Simulation summary

## tetragonal K<sub>2</sub>BrI (P4/mmm)
GGA-PBE results
B<sub>0</sub>: 14 GPa